Computed values

[PBEsol ΔSCF on r2SCAN+rVV10 geometries] amorphous SiO₂ surface with OH at an areal density of 4.1 nm⁻², C atom (in C6H14NSi; bonded to 3 H and Si; one of 2 alike) of the adsorbed product of the step O-H* + SiMe3(NC4H8) → O-SiMe2(NC4H8)* + CH4, surface concentration Γ = 0.69 nm⁻² (remark: its lab check passed, but had no case like this; one small patch, and a learned potential made the glass; the surface is metastable, as it has a lower form; the product may have lower forms): core-level C 1s binding energy (from the vacuum level of the adsorbate-free surface, calibrated to one measured line) = 289.92 eV
[PBEsol ΔSCF on r2SCAN+rVV10 geometries] bare α-Al₂O₃ (0001) substrate, C atom (bonded to 3 H and C; C-C 1.48 Å) of intact adsorbed acetone, surface concentration Γ = 0.73 nm⁻²: core-level C 1s binding energy (from the vacuum level of the adsorbate-free surface, calibrated to one measured line) = 290.83 eV
[PBEsol ΔSCF on r2SCAN+rVV10 geometries] Mo(110), with half a layer of O in threefold hollows (2×1), C atom (bonded to O and Ru) of intact adsorbed tricarbonyl(1,3-cyclohexadiene)ruthenium, coverage 0.89 per nm² (remark: its lab check passed, but had no case like this; at best metastable, as a reacted form is lower): core-level C 1s binding energy (from the Fermi level, calibrated to one measured line) = 286.48 eV
[PBEsol ΔSCF on r2SCAN+rVV10 geometries] Ru(0001)-(2×2) with 0.25 ML of O in hcp sites, C atom (bonded to H and 2 C) of intact adsorbed Pt(MeCp)Me3, surface concentration Γ = 0.99 nm⁻² (remark: its lab check passed, but had no case like this; partly dissociated, with a bond stretched by over 18%): core-level C 1s binding energy (from the Fermi level, calibrated to one measured line) = 283.39 eV
[PBEsol ΔSCF on r2SCAN+rVV10 geometries] hydroxylated (1̄11) surface of monoclinic HfO₂ with 2.3 terminal and 2.3 bridging OH groups per nm², C atom (bonded to H, N and C; one of 2 alike) of intact adsorbed pyridine, surface concentration Γ = 0.76 nm⁻² (remark: its lab check passed, but had no case like this): core-level C 1s binding energy (from the vacuum level of the adsorbate-free surface, calibrated to one measured line) = 291.35 eV
[r2SCAN ΔSCF on r2SCAN+rVV10 geometries] bare Si(100), with buckled dimers (p(2×2)), C atom (in C5H7O; bonded to H and 2 C) of reacted acetylacetone (enol) (split into C5H7O (on Si) and OH (on Si)), coverage 0.85 per nm² (remark: other products may be lower; less sure, as electrons probably drifted into a level that the hole pulls down): core-level C 1s binding energy (from the vacuum level of the adsorbate-free surface, calibrated to one measured line) = 289.65 eV